Simulation summary

When orthorhombic HfZrC (#74) (spin-orbit: if heavy) is calculated with Eliashberg theory (on r2SCAN's linear response, with PBEsol's spin-orbit correction), the T_c from the isotropic Eliashberg equations using r2SCAN with any SOC correction applied is 0.0 K, the superconducting transition temperature from anisotropic Eliashberg theory in r2SCAN, including any correction for spin-orbit coupling is 0.0 K, the electron-phonon coupling constant λ is 0.18, the logarithmically averaged phonon energy ħω_log is 23.3 meV, the γ (r2SCAN, with SOC correction if any) is 2.74 mJ/(mol K²) and the λ⟨ω²⟩ (r2SCAN, with any SOC correction) is 244 meV².
We ran isotropic Eliashberg theory in r2SCAN on cubic ordered Ga0.25Al0.75 (#221) and found that its T_c from the isotropic Eliashberg equations using r2SCAN with any SOC correction applied is 1.9 K.
When rhombohedral YHf3N4 (#166) (spin-orbit: if heavy) is calculated with Eliashberg theory (on r2SCAN's linear response, with PBEsol's spin-orbit correction), the T_c from the isotropic Eliashberg equations using r2SCAN with any SOC correction applied is 7.2 K, the superconducting transition temperature from anisotropic Eliashberg theory in r2SCAN, including any correction for spin-orbit coupling is 7.7 K, the electron-phonon coupling constant λ is 0.71, the logarithmically averaged phonon energy ħω_log is 25.9 meV, the γ (r2SCAN, with SOC correction if any) is 8.62 mJ/(mol K²) and the clean-limit London penetration depth (r2SCAN, with any spin-orbit correction) is 36 nm.
When rhombohedral Hf2Nb2C3 (#166) (spin-orbit: if heavy) is calculated with Eliashberg theory (on r2SCAN's linear response, with PBEsol's spin-orbit correction), the T_c from the isotropic Eliashberg equations using r2SCAN with any SOC correction applied is 0.0 K, the superconducting transition temperature from anisotropic Eliashberg theory in r2SCAN, including any correction for spin-orbit coupling is 0.0 K, the electron-phonon coupling constant λ is 0.32, the α²F-weighted log-average phonon energy from r2SCAN, including any correction for SOC is 33.2 meV, the γ (r2SCAN, with SOC correction if any) is 5.18 mJ/(mol K²) and the λ⟨ω²⟩ (r2SCAN, with any SOC correction) is 729 meV².
We ran isotropic Eliashberg theory in r2SCAN on tetragonal Pd7InAs2 (#139) and found that its T_c from the isotropic Eliashberg equations using r2SCAN with any SOC correction applied is 0.0 K.
We ran Eliashberg theory (on r2SCAN's linear response, with PBEsol's spin-orbit correction) on Pt3Tl (Pm-3m) (spin-orbit: if heavy) and found that its T_c from the isotropic Eliashberg equations using r2SCAN with any SOC correction applied is 0.9 K, its superconducting transition temperature from anisotropic Eliashberg theory in r2SCAN, including any correction for spin-orbit coupling is 1.1 K, its electron-phonon coupling constant λ is 0.53, its α²F-weighted log-average phonon energy from r2SCAN, including any correction for SOC is 9.0 meV, its γ (r2SCAN, with SOC correction if any) is 11.18 mJ/(mol K²) and its clean-limit London penetration depth (r2SCAN, with any spin-orbit correction) is 68 nm.
We ran isotropic Eliashberg theory in r2SCAN on tetragonal ScCu2 (#139) and found that its T_c from the isotropic Eliashberg equations using r2SCAN with any SOC correction applied is 0.0 K.
We ran isotropic Eliashberg theory in r2SCAN on hexagonal Pd2Ge (P-62m) and found that its T_c from the isotropic Eliashberg equations using r2SCAN with any SOC correction applied is 0.0 K.
When tetragonal CaPd4Ge2 (#136) is calculated with isotropic Eliashberg theory in r2SCAN, the T_c from the isotropic Eliashberg equations using r2SCAN with any SOC correction applied is 0.4 K.
When rock-salt InP (Fm-3m) is calculated with isotropic Eliashberg theory in r2SCAN, the T_c from the isotropic Eliashberg equations using r2SCAN with any SOC correction applied is 11.7 K.
When cubic Sc2RhIn (#225) (spin-orbit: if heavy) is calculated with isotropic Eliashberg theory in r2SCAN, the T_c from the isotropic Eliashberg equations using r2SCAN with any SOC correction applied is 2.8 K.
We ran isotropic Eliashberg theory in r2SCAN on monoclinic Sc5O7 (#12) (spin-orbit: if heavy) and found that its T_c from the isotropic Eliashberg equations using r2SCAN with any SOC correction applied is 0.0 K.